DFT results

[r²SCAN] m-zirconia, Ca substitutional on Zr complexed with an Y substitutional on Zr: E_b for Ca(Zr)²⁻ + Y(Zr)⁻ ⇌ (Ca(Zr)–Y(Zr))³⁻ (positive if bound) = -0.31 eV
[r²SCAN] InGaZnO4 (P2/m), vacancy of Zn next to interstitial H, an ordered alloy: E_b for V(Zn)²⁻ + Hᵢ⁺ ⇌ (V(Zn)–Hᵢ)⁻ (positive if bound) = 2.33 eV
[HSE] zinc-blende GaSb (F-43m), Ga on Sb's site next to Si on Sb's site: E_b for E_F at midgap (positive if bound) = -0.41 eV, E_b for E_F at the CBM (positive if bound) = -0.45 eV
[PBE0] beta-silicon nitride, C substitutional on N complexed with an interstitial O atom (remark: the host may rearrange around C_N–O_i(-3); the host may rearrange around O_i(-2)): E_b for C(N)⁻ + Oᵢ²⁻ ⇌ (C(N)–Oᵢ)³⁻ (positive if bound) = -0.78 eV
[HSE] diamond (carbon), substitutional Al atom complexed with a C interstitial (remark: Al_C–C_i(+3) has rearranged away from the named sites; Al_C–C_i(+3) may not be converged): E_b for E_F at the VBM (positive if bound) = 4.91 eV
[PBE0] ferroelectric orthorhombic hafnium oxide, F substitutional on O complexed with a Hf monovacancy (remark: F_O–v_Hf can rearrange into a lower defect; v_Hf can rearrange into a lower defect): E_b for F(O)⁺ + V(Hf)²⁻ ⇌ (F(O)–V(Hf))⁻ (positive if bound) = 1.21 eV
[HSE] hexagonal La2O3 (P-3m1), Sr on La's site next to interstitial H: E_b for Sr(La)⁻ + Hᵢ⁺ ⇌ (Sr(La)–Hᵢ)⁰ (positive if bound) = 0.27 eV, E_b for Sr(La)⁻ + Hᵢ⁻ ⇌ (Sr(La)–Hᵢ)²⁻ (positive if bound) = -0.08 eV
[r²SCAN] wurtzite AlN (P63mc), Ge on Al's site next to Ge on Al's site (remark: the host may rearrange around Ge_Al–Ge_Al(-2)): E_b for Ge(Al)⁻ + Ge(Al)⁻ ⇌ (Ge(Al)–Ge(Al))²⁻ (positive if bound) = 0.07 eV
[r²SCAN] wurtzite gallium nitride, C substitutional on Ga complexed with a Zn substitutional on Ga: E_b for C(Ga)⁺ + Zn(Ga)⁰ ⇌ (C(Ga)–Zn(Ga))⁺ (positive if bound) = 0.94 eV, E_b for C(Ga)⁺ + Zn(Ga)⁻ ⇌ (C(Ga)–Zn(Ga))⁰ (positive if bound) = 0.67 eV
[r²SCAN] wurtzite BeO (P63mc), F on O's site next to F on O's site: E_b for F(O)⁺ + F(O)⁺ ⇌ (F(O)–F(O))²⁺ (positive if bound) = -0.73 eV, E_b for F(O)⁻ + F(O)⁺ ⇌ (F(O)–F(O))⁰ (positive if bound) = 1.44 eV, E_b for F(O)⁻ + F(O)⁻ ⇌ (F(O)–F(O))²⁻ (positive if bound) = 0.64 eV
[r²SCAN] h-boron nitride (P6₃/mmc, no. 194), C substitutional on B complexed with a N antisite on the B site (remark: the host may rearrange around N_B(-1)): E_b for C(B)⁰ + N(B)⁻ ⇌ (C(B)–N(B))⁻ (positive if bound) = 1.30 eV
[PBE0] β-gallium oxide (C2/m, no. 12), N substitutional on O complexed with a Zr substitutional on Ga (remark: N_O–Zr_Ga(+5) may not be converged; the host may rearrange around N_O–Zr_Ga(+5)): E_b for N(O)⁴⁺ + Zr(Ga)⁺ ⇌ (N(O)–Zr(Ga))⁵⁺ (positive if bound) = -2.38 eV